Computed values

DFT-r2SCAN gives a complex of silicon on the aluminum site and a vacant oxygen site in sapphire (alumina) (charge -1, atom: Si with 2 O at 1.84 to 1.87 Å and 1 Al at 2.34 Å, part of the defect) a QTAIM atomic charge of Si in the ground state of 0.26 e.